1. amorphous Si<sub>3</sub>N<sub>4</sub> with 4.3×10¹⁴ cm⁻² NH<sub>2</sub> and 4.3×10¹⁴ cm⁻² NH, reaction N-H* + HfI4 → N-HfI3* + HI, surface cell area 1.16 nm², p = 10 Pa: transition-state theory on ωB97M-V//r²SCAN+rVV10 (remark: r2SCAN+rVV10 missed its lab check on sticking probabilities; includes a surface proton's move; its edge-sharing tetrahedra may be unusually reactive; one patch of a glass that a learned potential made; other bonds change too; the adsorbed by-product has given its proton to another atom; the slab has a lower form) log10(net TOF / s⁻¹) at 150 °C, without competing reactions -0.1, log10(net TOF / s⁻¹) at 250 °C, without competing reactions 2.1, log10(net TOF / s⁻¹) at 350 °C, without competing reactions 3.5, log10(net TOF / s⁻¹) at 450 °C, without competing reactions 3.8
2. a-Al<sub>2</sub>O<sub>3</sub> with an OH site density of 7.2 sites/nm², reaction O-[C4H12NSi]* + Ru(EtCp)2 → O-Ru(EtCp)* + [C4H12NSi]EtCp (Ru(EtCp)2 = bis(ethylcyclopentadienyl)ruthenium) at a full inhibitor layer of bis(dimethylamino)dimethylsilane (bound by SiMe2(NMe2)2 + H* → SiC4H12N* + C2H7N; 1.8 per nm²), surface cell area 1.11 nm², p = 10 Pa: transition-state theory on optB88-vdW//r²SCAN+rVV10 (remark: not checked against measurements; from a constrained structure, not a true saddle; one patch of a glass that a learned potential made; the final products' energy is unknown; the slab has a lower form; with estimated vibrations) log10(net TOF / s⁻¹) at 150 °C, without competing reactions -62.7, log10(net TOF / s⁻¹) at 250 °C, without competing reactions -51.2, log10(net TOF / s⁻¹) at 350 °C, without competing reactions -43.4
3. bare TiN(100), reaction [C4H9S]* + RuCp2 → C5H5* + [C4H9S]Ru(C5H5) (RuCp2 = bis(cyclopentadienyl)ruthenium) at a full inhibitor layer of butanethiol (bound by BuSH → C4H9S* + ½ H2; 5.6 per nm²), less one molecule per cell,, 1.78 nm² cell, gas at 10 Pa: transition-state theory on rev-vdW-DF2//r²SCAN+rVV10 (remark: not checked against measurements; from a constrained structure, not a true saddle; the final products' energy is unknown; the reference layer relaxed to a lower form; with estimated vibrations) log10(net TOF / s⁻¹) at 150 °C, without competing reactions -50.0, log10(net TOF / s⁻¹) at 250 °C, without competing reactions -40.4, log10(net TOF / s⁻¹) at 350 °C, without competing reactions -33.8
4. amorphous SiO<sub>2</sub> dried to 1.4 free OH per nm², with strained Si atoms exposed, reaction O-H* + HfCl4 → O-HfCl3* + HCl at a full inhibitor layer of aniline (bound by aniline → C6H6N* + H*; 1.4 per nm²), less one molecule per cell,, surface cell area 1.45 nm², p = 10 Pa: transition-state theory on optB88-vdW//r²SCAN+rVV10 (remark: not checked against measurements; one patch of a glass that a learned potential made; the slab has a lower form; with estimated vibrations) log10(net TOF / s⁻¹) at 150 °C, without competing reactions -0.2, log10(net TOF / s⁻¹) at 250 °C, without competing reactions 1.4, log10(net TOF / s⁻¹) at 350 °C, without competing reactions 1.1
5. bare ruthenium(0001), reaction Hf(NEtMe)4 → Hf(NEtMe)3* + NEtMe* (Hf(NEtMe)4 = tetrakis(ethylmethylamido)hafnium) at a full inhibitor layer of butanal (bound by butanal → C4H7O* + ½ H2; 3.8 per nm²), less one molecule per cell,, surface cell area 1.57 nm², p = 10 Pa: transition-state theory on rev-vdW-DF2//r²SCAN+rVV10 (remark: not checked against measurements; the product can fall back, so it assumes a further step that takes 1 s; with estimated vibrations) log10(net TOF / s⁻¹) at 150 °C, without competing reactions -13.8, log10(net TOF / s⁻¹) at 250 °C, without competing reactions -12.5, log10(net TOF / s⁻¹) at 350 °C, without competing reactions -11.9
6. a-TiO<sub>2</sub> with an OH site density of 4.1 sites/nm², reaction [C2H5O]* + HfCl4 → Cl* + [C2H5O]HfCl3 at a full inhibitor layer of ethanol (bound by EtOH + OH* → C2H5O* + H2O; 4.1 per nm²), less one molecule per cell,, surface cell area 1.46 nm², p = 10 Pa: transition-state theory on optB88-vdW//r²SCAN+rVV10 (remark: not checked against measurements; a higher saddle may lie on the way; in the adsorbed product the ligand only bridges to the surface; no saddle was found; one patch of a glass that a learned potential made; the product can fall back, so it assumes a further step that takes 1 s; the products lie above the transition state; with estimated vibrations) log10(net TOF / s⁻¹) at 150 °C, without competing reactions -2.0, log10(net TOF / s⁻¹) at 250 °C, without competing reactions 1.2, log10(net TOF / s⁻¹) at 350 °C, without competing reactions 3.8
7. bare molybdenum(110), reaction MoO2Cl2 → MoO2Cl* + Cl* at a full inhibitor layer of 1-hexyne (bound by BuCCH → C6H9* + ½ H2; 5.9 per nm²), surface cell area 1.54 nm², p = 10 Pa: transition-state theory on r²SCAN+rVV10 (remark: not checked against measurements; from a constrained structure, not a true saddle; the inhibitors move aside, over an unknown barrier; the product can fall back, so it assumes a further step that takes 1 s; the top may be a constrained point on the way into the layer; with estimated vibrations) log10(net TOF / s⁻¹) at 250 °C, without competing reactions -19.0, log10(net TOF / s⁻¹) at 400 °C, without competing reactions -15.0, log10(net TOF / s⁻¹) at 550 °C, without competing reactions -13.3
8. bare W(110), reaction [C2H5S]* + MoCl5 → Cl* + [C2H5S]MoCl4 at a full inhibitor layer of ethanethiol (bound by EtSH → C2H5S* + ½ H2; 6.1 per nm²), 1.48 nm² cell, gas at 10 Pa: transition-state theory on r²SCAN+rVV10 (remark: not checked against measurements; each molecule is taken to wait as the bound ion; the adsorbed precursor is ionized, so this holds only at about one per cell; with estimated vibrations) log10(net TOF / s⁻¹) at 250 °C, without competing reactions -9.9, log10(net TOF / s⁻¹) at 400 °C, without competing reactions -3.6, log10(net TOF / s⁻¹) at 550 °C, without competing reactions -1.4
9. a-HfO<sub>2</sub> with an OH site density of 6.7 sites/nm², reaction MoO2Cl2 → MoO2Cl* + Cl* at a full inhibitor layer of butanethiol (bound by BuSH + OH* → C4H9S* + H2O; 3.3 per nm²), surface cell area 1.19 nm², p = 10 Pa: transition-state theory on optB88-vdW//r²SCAN+rVV10 (remark: not checked against measurements; from a constrained structure, not a true saddle; one patch of a glass that a learned potential made; the product can fall back, so it assumes a further step that takes 1 s; with estimated vibrations) log10(net TOF / s⁻¹) at 250 °C, without competing reactions -7.7, log10(net TOF / s⁻¹) at 400 °C, without competing reactions -9.1, log10(net TOF / s⁻¹) at 550 °C, without competing reactions -9.9
10. pristine C54-TiSi<sub>2</sub>(001), reaction [CH3O]* + Ru(tmm)(CO)3 → [CH3O]Ru(tmm)(CO)2* + CO (Ru(tmm)(CO)3 = tricarbonyl(trimethylenemethane)ruthenium) at a full inhibitor layer of trimethoxy(propyl)silane (bound by Si(nPr)(OMe)3 → SiC5H13O2* + CH3O*; 1.3 per nm²), surface cell area 1.57 nm², p = 10 Pa: transition-state theory on rev-vdW-DF2//r²SCAN+rVV10 (remark: not checked against measurements; a higher saddle may lie on the way; a spectator ligand has slipped on or left its metal; an unconfirmed saddle; other bonds change too; the by-product is still bonded; the separated products may be too high; the slab has a lower form; with estimated vibrations) log10(net TOF / s⁻¹) at 150 °C, without competing reactions -14.6, log10(net TOF / s⁻¹) at 250 °C, without competing reactions -11.7, log10(net TOF / s⁻¹) at 350 °C, without competing reactions -9.8